First-principles data

formula, symmetry, system, theory, remark, result
InGa3PSb3, R3m, "germanium-for-gallium substitution, 1 in 12", PBEsol, -, ΔE_sub 0.95 eV
Y3CoTe, P21/m, "(110) slab, 10.4 Å film", PBEsol, -, work function 3.24 eV
CoPtCu2, I-4m2, "(100) slab, 3.7 Å film", r2SCAN, doubtful: the reference from which the result counts may be unsound, surface energy σ 1.76 J/m^2
MgYAu2, P4/mmm, -, MS0, doubtful, "near-Fermi-level density of states (DOS, window half-width ≈ 0.2 eV) 0.457 states/eV per atom; average v_F 7.356 10⁵ m/s"
Zn3TaNb2F18, Immm, -, PBEsol, -, volume 15.9 Å^3/atom
Pd2Ni6N, -, "(111) thin film, about 8 Å thick (on the ordered crystal's own axes)", LDA, -, "near-Fermi-level density of states (DOS, window half-width ≈ 0.2 eV) 1.467 states/eV per atom"
Ti4WGe3, I4/mcm, -, optB88-vdW, -, "near-Fermi-level density of states (DOS, window half-width ≈ 0.4 eV) 0.774 states/eV per atom"
Ti2Sn3SSe9, P1, "phosphorus-for-selenium substitution (site 6 of 9), 1 in 18", PET-OMAD-S (machine-learned potential), doubtful: it includes the strain energy of another functional's geometry, ΔE_sub 1.52 eV
TiNbTa8Mo2, P-1, -, BLYP, -, calculated band gap E_g 0.00 eV
FeCo2Ni2, R-3m, -, r2SCAN, -, elastic constant C13 112.5 GPa; elastic constant C33 411.2 GPa; elastic constant C44 70.71 GPa; maximum site-projected spin moment 2.879 μ_B; polycrystalline Poisson's ratio ν (Hill average) 0.310; longitudinal sound speed in the polycrystalline material 6.128 km/s
Ti5Ru8Al3, P2/m, "neutral ruthenium monovacancy (next to 6 Ru and 8 Ti), 32-atom cell", r²SCAN+SOC, -, "near-Fermi-level density of states (DOS, window half-width ≈ 0.4 eV) 0.473 states/eV per atom"
InGa3Al3N7, R3m, "neutral gallium on the aluminum site (site 3 of 3), 42-atom cell, from the pure elements", HSE06, doubtful: it includes the strain energy of another functional's geometry, defect formation energy 1.76 eV
Mg3Y3PtSi2, P-62m, -, HSE06, -, "near-Fermi-level density of states (DOS, window half-width ≈ 0.4 eV) 0.278 states/eV per atom"
Nb2Ga3Al3, P-4m2, -, B1WC, doubtful, calculated largest eigenvalue gap in the neighborhood of the Fermi level 0.342 eV; calculated energy gap between occupied and unoccupied states 0.342 eV
La2Rh4AgAs3, C222, "Pd substituting for Rh (site 2 of 3), 1 in 12", r²SCAN+SOC, doubtful: it includes the strain energy of another functional's geometry, ΔE_sub 0.38 eV
Fe4Te3SeS4, Cm, -, PBEsol, -, "near-Fermi-level density of states (DOS, window half-width ≈ 0.4 eV) 0.582 states/eV per atom; FeSeS–FeTeS mixing energy (P2/m endmembers as reference) 13.80 meV/atom"
Hg2Zn2S3Se, Cm, -, PBEsol, -, calculated largest eigenvalue gap in the neighborhood of the Fermi level 0.354 eV; calculated energy gap between occupied and unoccupied states 0.354 eV
CaZn2Sn2, I4/mmm, "(100) surface, 6.7 Å film", r2SCAN, -, surface energy σ 0.59 J/m^2
PtPd3Se8, C2/m, -, OFR2, -, "near-Fermi-level density of states (DOS, window half-width ≈ 0.4 eV) 0.370 states/eV per atom"
Au3Sn2Sb, C2/c, "(110) slab, 13.1 Å film", r2SCAN, -, surface energy σ 0.68 J/m^2
NaGaGeO4, I-4, "Cd substituting for Ga, 1 in 5", r2SCAN, -, net spin magnetic moment per cell 1 μ_B; maximum site-projected spin moment 0.195 μ_B
ScMnRuSi2, I-4m2, "(100) slab, 5.8 Å film", r2SCAN, -, "near-Fermi-level density of states (DOS, window half-width ≈ 0.2 eV) 0.479 states/eV per atom; spin polarization around the Fermi energy 0.49 %; maximum site-projected spin moment 3.676 μ_B"
Au4CuSn3, P-6m2, "nickel-for-copper substitution, 1 in 4", HSE06, -, ΔE_sub 0.80 eV
Pt8Pd, I4/mmm, "(110) surface, 5.9 Å film", r²SCAN+SOC, -, "near-Fermi-level density of states (DOS, window half-width ≈ 0.2 eV) 1.672 states/eV per atom"
FeMnCo2Ni8, P-31m, -, HSE12s, -, "near-Fermi-level density of states (DOS, window half-width ≈ 0.4 eV) 0.337 states/eV per atom; spin polarization around the Fermi energy -30.07 %; maximum site-projected spin moment 4.292 μ_B"
La2NTe, Cccm, "selenium-for-tellurium substitution, 1 in 8", HSE06, doubtful: it includes the strain energy of another functional's geometry, ΔE_sub -0.23 eV
MgPb4S2Se3, Cm, "indium-for-lead substitution (site 4 of 4), 1 in 12", LDA, -, calculated largest eigenvalue gap in the neighborhood of the Fermi level 0.406 eV; calculated energy gap between occupied and unoccupied states 0.000 eV
SrMnGe, P4/nmm, "(100) slab, 7.9 Å film", HSE12, -, calculated band gap E_g 0.00 eV
CdO, Pm-3n, "(110) slab, 8.8 Å film", LAK, -, electron affinity (EA) 4.74 eV
HfAuIn, Cmcm, "(001) slab, 6.8 Å film", HSE06, -, work function 3.61 eV
Ca4Pt3, R-3m, "(10-11) slab, 4.1 Å film", r2SCAN, -, mean nearest-neighbor separation 2.754 Å; slab thickness between the outermost nuclei 3.399 Å; closest atom–atom distance 2.715 Å
PdNi, P3m1, "(11-20) slab, 4.0 Å film", HSE06, "doubtful: the run may have ended in a false, metastable or unconverged electronic or spin state", magnetization M 0.67 μB per atom